DFT results

beta-beryllium monoxide, under 2.5 GPa pressure / GGA-PBEsol / softest optical mode frequency at q = 0 (negative if unstable): 177.1 1/cm / directionally averaged lattice thermal conductivity κL at 300 K: 231.3 W/m-K / phonon thermal conductivity κph in the plane normal to c at 300 K: 185.0 W/m-K / c-axis κ_lat at 300 K: 324.1 W/m-K / orientation-averaged phonon thermal conductivity at 300 K for isotopically pure material: 233.6 W/m-K; vs experiment: BeO (P63mc) at ambient pressure: thermal conductivity 260 W/(m K) (ceramic, 293 K), thermal conductivity 210 W/(m K) (300 K); BeO (bromellite, P63mc) at ambient pressure: thermal conductivity 370 W/(m K) (in the basal plane)
FeO (space group P42/mmc), on the lattice of CuO / r²SCAN (remark: doubtful) / softest optical mode frequency at q = 0 (negative if unstable): 131.9 1/cm
Mg2In3GaO8 (space group R-3m, rhombohedral) / GGA-PBEsol / softest optical mode frequency at q = 0 (negative if unstable): 84.49 1/cm / one-third of the trace of the high-frequency dielectric tensor: 4.010 / long-wavelength index of refraction (isotropic average): 2.002 / refractive index difference ne − no: 0.003
Ti4RhPd (space group P4/mmm) / r²SCAN / softest optical mode frequency at q = 0 (negative if unstable): 103.6 1/cm
Ag2SnS2Te (space group Imm2, orthorhombic) / PET-OMat-S (machine-learned potential) / softest optical mode frequency at q = 0 (negative if unstable): 28.35 1/cm
AlCo2Ga (space group Fm-3m, cubic) / GGA-PBEsol / softest optical mode frequency at q = 0 (negative if unstable): 229.0 1/cm
WMoTiC3 (space group P-6, hexagonal) / PET-OMat-S (machine-learned potential) / softest optical mode frequency at q = 0 (negative if unstable): 175.3 1/cm
Sr2PtAl (space group R3m, rhombohedral), uniaxial strain ε = -2% along [11-20] / r²SCAN / softest optical mode frequency at q = 0 (negative if unstable): 65.22 1/cm
Al3Ga2Sb2As3 (space group Cm), -1% biaxial strain in the (001) plane / r²SCAN / softest optical mode frequency at q = 0 (negative if unstable): 55.76 1/cm
LaZrPd2Ge2 (space group P-3m1, trigonal) / GGA-PBEsol / softest optical mode frequency at q = 0 (negative if unstable): 46.86 1/cm
MgZrSb (space group P4/nmm, tetragonal) / HSE / softest optical mode frequency at q = 0 (negative if unstable): 96.63 1/cm
AlB2-type vanadium diboride (space group P6/mmm, hexagonal), [0001], [1-100] shear strain component = +4.5% / DFT-LDA / softest optical mode frequency at q = 0 (negative if unstable): 449.2 1/cm
orthorhombic chromium monoboride, [001], [010] shear strain component = +2.25% / CHGNet 0.3.0 (machine-learned potential) / softest optical mode frequency at q = 0 (negative if unstable): 133.6 1/cm
Cs2Ba2AsSb (space group P4mm, tetragonal), under 2 GPa pressure / r²SCAN / softest optical mode frequency at q = 0 (negative if unstable): 30.70 1/cm / one-third of the trace of the high-frequency dielectric tensor: 6.271 / long-wavelength index of refraction (isotropic average): 2.504
KTlO (space group R-3m, rhombohedral) / rev-vdW-DF2 / softest optical mode frequency at q = 0 (negative if unstable): 23.64 1/cm
Ba2TeH2 (space group P-3m1, trigonal), under 8 GPa pressure / r²SCAN / softest optical mode frequency at q = 0 (negative if unstable): 81.99 1/cm / one-third of the trace of the high-frequency dielectric tensor: 5.159 / long-wavelength index of refraction (isotropic average): 2.271
LiLu2RuO6 (space group P21/c), -2.4% uniaxial strain along [010] / PET-OMat-S (machine-learned potential) / softest optical mode frequency at q = 0 (negative if unstable): 52.40 1/cm
magnesium aluminium oxide (MgAl2O4) (space group Cmcm, orthorhombic), +1% strain along the [001] axis, no transverse cell relaxation / r²SCAN / softest optical mode frequency at q = 0 (negative if unstable): 117.6 1/cm / one-third of the trace of the high-frequency dielectric tensor: 3.095 / long-wavelength index of refraction (isotropic average): 1.759; vs experiment: unstrained MgAl2O4 (Fd-3m): electronic permittivity 3 (from n squared); unstrained MgAl2O4 (spinel, Fd-3m): refractive index 1.719 (at 589 nm, artificial)
Zr2Ti2SnSb (space group I4mm, tetragonal), fixed Zr2Ti2BiSb cell / PET-OMAD-S (machine-learned potential) / softest optical mode frequency at q = 0 (negative if unstable): 82.26 1/cm
TaNiSi (space group F-43m, cubic), biaxially strained by +2% in the (001) plane, cell otherwise fixed / r²SCAN / softest optical mode frequency at q = 0 (negative if unstable): 216.4 1/cm
InAl2N3 (space group P3m1, trigonal), under 3 GPa pressure / r²SCAN / softest optical mode frequency at q = 0 (negative if unstable): 110.3 1/cm / directionally averaged lattice thermal conductivity κL at 300 K: 91.47 W/m-K / phonon thermal conductivity κph in the plane normal to c at 300 K: 113.0 W/m-K / c-axis κ_lat at 300 K: 48.30 W/m-K / orientation-averaged phonon thermal conductivity at 300 K for isotopically pure material: 92.07 W/m-K
Sc2S2Se (space group Immm, orthorhombic) / DFT-LDA / softest optical mode frequency at q = 0 (negative if unstable): 70.69 1/cm
Mg3Se2Te (space group Imm2, orthorhombic) / B3LYP / softest optical mode frequency at q = 0 (negative if unstable): 68.01 1/cm
ZnHgSn2O6 (space group R3, rhombohedral), fixed ZnHgPb2O6 cell / r²SCAN / softest optical mode frequency at q = 0 (negative if unstable): 50.40 1/cm